When an H atom (of a hydroxyl; nearest O at 1.021 and 1.58 Å; its O has Ga at 1.88 Å (which has 4 O), Zn at 2.28 Å (5 O), In at 2.31 Å (3 O)) at interstitial H (charge -1; as a hydroxyl; nearest metals Ga at 2.3 Å, Ga at 2.5 Å, Zn at 2.8 Å, In at 2.9 Å and In at 3.0 Å) in InGaZnO$_4$ in the amorphous phase is calculated with r²SCAN (remark: such values missed their lab check, which had only other elements; a learned potential made the glass; it may ionize in a larger cell; metals trap two of the electrons, and in HSE06 such forms are almost never as stable as charge +1; includes a lasting rearrangement of the glass), the quadrupole coupling C_Q of ²H is 0.149 MHz and the field-gradient asymmetry η is 0.03.